Simulation summary

formula	symmetry	method	theoretical smallest direct gap [eV]
ordered Mg0.5Cd0.5O	R-3m	LAK	2.521